{"formula": "Hf4TaC5", "sg": "I4/mmm, #139", "xc": "MS2", "density of states within about 0.2 eV of the Fermi level [states/eV per atom]": 0.180}
{"formula": "Hf4ZrC2N3", "sg": "Imm2, #44", "case": "+3% biaxial (001) strain at constant perpendicular cell length", "xc": "DFT (PBE)", "density of states within about 0.2 eV of the Fermi level [states/eV per atom]": 0.255, "energy relative to the unstrained cell [meV/atom]": 39.18, "mean in-plane stress, positive in tension [GPa]": 16.28}